Calculated properties

formula & space group & system & functional & remark & result \\
\hline
CaSiF6 & R-3 & neutral Ca vacancy, 32-atom cell & DD-r2SCANH & doubtful: the run may have ended in a false, metastable or unconverged electronic or spin state & theoretical maximum bandgap in the neighbourhood of the Fermi energy 10.22 eV; theoretical energy separation between the highest filled and lowest empty states 0.000 eV; maximum local spin moment 0.260 μB \\
Zn3Se2Te & #9 & - & GGA-PBEsol & - & E_form -0.57 eV/atom \\
Au2NiMg4 & #166 & (10-10) surface plane, 3.9 Å film & GGA-PBEsol & - & theoretical energy band gap 0.00 eV \\
CsRbPdSe2 & Imm2 & (010) surface, 19.0 Å film & HSE & - & specific surface energy 0.39 J m-2 \\
Pd3U3Sb4 & #220 & silicon substituting for antimony, 1 in 16 & rVV10 & - & total spin moment ms of the cell 23.01 μB; maximum local spin moment 1.925 μB \\
BiGaCo2Nb2 & #122 & - & GGA-PBEsol & - & theoretical maximum bandgap in the neighbourhood of the Fermi energy 0.919 eV; theoretical energy separation between the highest filled and lowest empty states 0.919 eV \\
VTiN & #156 & (11-20) surface plane, 5.8 Å film & r²SCAN & doubtful & WF 3.19 eV \\
BiBO3 & #14 & (100) surface plane, 12.4 Å film & r²SCAN & - & IP 5.95 eV \\